junction between gallium arsenide and indium phosphide, pseudomorphic on In0.0625Ga0.9375As(001) / HSE06 + spin-orbit coupling / barrier height for electrons going from GaAs to InP -0.122 eV / barrier height for holes going from GaAs to InP 0.307 eV / theoretical Eg(GaAs) 1.24 eV / theoretical Eg(InP) 1.42 eV; vs experimental value: the interface of InP with GaAs: conduction band offset = 0.43 eV (in size)